DFT results

We ran PBE+D3(BJ) on Ga₁₂SbTe₈Se₃ in No. 8 (close pair) (remark: doubtful) and found that its defect pairing energy (negative when pairing is favourable) is -0.025 eV.
We ran LDA on W₉Ga₂Si₁₆ in No. 1 (close pair) (remark: doubtful: it includes the strain energy of another functional's geometry) and found that its defect pairing energy (negative when pairing is favourable) is 0.130 eV.
We ran PET-OMat-S (machine-learned potential) on Ge₃Sc₆Sb₆As₂Te₁₉ in No. 157 (far pair) (remark: doubtful: it includes the strain energy of another functional's geometry) and found that its defect pairing energy (negative when pairing is favourable) is -0.292 eV.
When Si₆ON₇ in No. 6 (close pair) is calculated with PBEsol, the defect pairing energy (negative when pairing is favourable) is -2.082 eV.
We ran MACE-MPA-0 (machine-learned potential) on GaSn₇Ge₈ in No. 115 (far pair) and found that its defect pairing energy (negative when pairing is favourable) is 0.071 eV.
We ran PBE on Al₁₃Ge₂P₁₂As₃ in No. 1 (far pair) (remark: doubtful: the reference from which the result counts may be unsound) and found that its defect pairing energy (negative when pairing is favourable) is -0.044 eV.
When Cs2Os4O11N in P1 (far pair) is calculated with r²SCAN+SOC (remark: doubtful: it includes the strain energy of another functional's geometry), the defect pairing energy (negative when pairing is favourable) is 0.132 eV.
We ran PBE on Sn₂Pt₂SbS₇ in No. 6 (middle pair) (remark: doubtful: it includes the strain energy of another functional's geometry) and found that its defect pairing energy (negative when pairing is favourable) is -0.253 eV.